Simulation summary

| compound | case | functional | remark | ML thickness (top atom of uncoated substrate to top atom of film, leaving out H) [angstrom] |
|---|---|---|---|---|
| clean Cu2O(111) surface | ordered monolayer of the thiol C12H26S (R-SH → RS* + H*, R = dodecyl, H* on a surface anion), coverage 4.84 molecules nm⁻², 3 per surface cell | rev-vdW-DF2 | this kind of calculation missed its lab check; a non-stoichiometric surface may be more stable; the molecules pull a cation off the surface, and may etch it | 14.5 |
| clean Cu(111) single-crystal surface | ordered monolayer of the phosphonic acid C10H6F17O3P (R-PO(OH)2 → RPO3H* + ½ H2, R = 1H,1H,2H,2H-perfluorodecyl), coverage 2.6 molecules nm⁻², 1 per surface cell | rev-vdW-DF2 | this kind of calculation missed its lab check | 13.0 |
| bare anatase TiO2(101) | ordered monolayer of the carboxylic acid C7H6O2 (R-COOH → RCOO* + H*, R = phenyl, H* on a surface anion), 2.58 molecules per nm², 1 per cell | rev-vdW-DF2 | this kind of calculation missed its lab check | 4.5 |
| bare m-ZrO2(-111) surface | ordered monolayer of the carboxylic acid C11H5F17O2 (R-COOH → RCOO* + H*, R = 1H,1H,2H,2H-perfluorodecyl, H* on a surface anion), coverage 2.25 molecules nm⁻², 1 per surface cell | rev-vdW-DF2 | this kind of calculation missed its lab check | 10.5 |
| bare Mo(110) | ordered monolayer of the alkyne C10H18 (R-C≡CH → RCC* + ½ H2, R = octyl), 4.77 molecules per nm², 1 per cell | rev-vdW-DF2 | this kind of calculation missed its lab check | 10.2 |
| bare m-HfO2(-111) surface | ordered monolayer of the carboxylic acid C7H6O2 (R-COOH → RCOO* + H*, R = phenyl, H* on a surface anion), coverage 2.29 molecules nm⁻², 1 per surface cell | rev-vdW-DF2 | this kind of calculation missed its lab check | 5.7 |
| Si(111):H (1 H per topmost Si) | ordered monolayer of the alkene C14H28 (Si-H* + R-CH=CH2 → Si-CH2CH2R*, R = dodecyl), coverage 3.13 molecules nm⁻², 2 per surface cell | rev-vdW-DF2 | this kind of calculation missed its lab check | 11.3 |
| bare (0001) surface of α-Al2O3 | ordered monolayer of the phosphonic acid C11H25O3P (R-PO(OH)2 → RPO3H* + H*, R = undecyl, H* on a surface anion), coverage 5.11 molecules nm⁻², 1 per surface cell | rev-vdW-DF2 | this kind of calculation missed its lab check; protons moved, so the layer isn't quite the equation's product; includes a rearrangement of the surface | 15.2 |